At the r2SCAN level, IrRh2O6 [Pnnm] shows a plasma energy of 2.23 eV, a root-mean-square Fermi velocity of 1.99 ×10⁵ m/s, a ρ·λ of 21.2 ×10⁻¹⁶ Ω m², a plasma frequency along the direction where it is lowest of 1.32 eV, a max. plasma freq. of 3.32 eV and a ρ_0λ along the best axis of 10.2 ×10⁻¹⁶ Ω m².

According to r2SCAN, BiTiZr [Cmcm] has a plasma energy of 2.38 eV, a root-mean-square Fermi velocity of 3.12 ×10⁵ m/s, a ρ·λ of 30.1 ×10⁻¹⁶ Ω m², a plasma frequency along the direction where it is lowest of 1.93 eV, a max. plasma freq. of 2.90 eV and a ρ_0λ along the best axis of 22.2 ×10⁻¹⁶ Ω m².

According to r2SCAN, Ti2ZrGe [Cmcm] has a plasma energy of 3.13 eV, a root-mean-square Fermi velocity of 2.76 ×10⁵ m/s, a ρ·λ of 14.3 ×10⁻¹⁶ Ω m², a plasma frequency along the direction where it is lowest of 2.03 eV, a max. plasma freq. of 4.00 eV and a ρ_0λ along the best axis of 8.81 ×10⁻¹⁶ Ω m².

At the r2SCAN level, AuRh2Nb3 [P4/mmm] shows a plasma energy of 5.72 eV, a root-mean-square Fermi velocity of 4.88 ×10⁵ m/s, a ρ·λ of 7.85 ×10⁻¹⁶ Ω m², a plasma frequency along the direction where it is lowest of 5.19 eV, a max. plasma freq. of 5.96 eV and a ρ_0λ along the best axis of 7.01 ×10⁻¹⁶ Ω m².

According to r2SCAN, W3NiRh4 [I4/mmm] has a plasma energy of 3.98 eV, a root-mean-square Fermi velocity of 3.65 ×10⁵ m/s, a ρ·λ of 13.0 ×10⁻¹⁶ Ω m², a plasma frequency along the direction where it is lowest of 2.79 eV, a max. plasma freq. of 4.46 eV and a ρ_0λ along the best axis of 10.6 ×10⁻¹⁶ Ω m².

At the r2SCAN level, CuSc3 [Pnma] shows a plasma energy of 1.19 eV, a root-mean-square Fermi velocity of 1.80 ×10⁵ m/s, a ρ·λ of 68.4 ×10⁻¹⁶ Ω m², a plasma frequency along the direction where it is lowest of 1.02 eV, a max. plasma freq. of 1.44 eV and a ρ_0λ along the best axis of 47.2 ×10⁻¹⁶ Ω m².

According to r2SCAN, SnAu4Mg2 [C2/m] has a plasma energy of 5.85 eV, a root-mean-square Fermi velocity of 9.85 ×10⁵ m/s, a ρ·λ of 14.7 ×10⁻¹⁶ Ω m², a plasma frequency along the direction where it is lowest of 5.32 eV, a max. plasma freq. of 6.12 eV and a ρ_0λ along the best axis of 13.4 ×10⁻¹⁶ Ω m².

According to r2SCAN, Ru2TaAl [P4/mmm] has a plasma energy of 2.42 eV, a root-mean-square Fermi velocity of 6.26 ×10⁵ m/s, a ρ·λ of 55.5 ×10⁻¹⁶ Ω m², a plasma frequency along the direction where it is lowest of 1.96 eV, a max. plasma freq. of 3.14 eV and a ρ_0λ along the best axis of 35.3 ×10⁻¹⁶ Ω m².